ordered Sn0.5Si0.5C (P-6m2, hexagonal) by HSE06 -> calculated band-gap energy 1.2 eV
ordered InP0.5As0.5 (P-4m2, tetragonal) by GW (G₀W₀@PBE) -> calculated band-gap energy 0.6 eV
FePd (R-3m) by AM05 -> calculated band-gap energy 0.0 eV
Sn8S3Se3Te2 (Pm, monoclinic) by rev-vdW-DF2 -> calculated band-gap energy 0.4 eV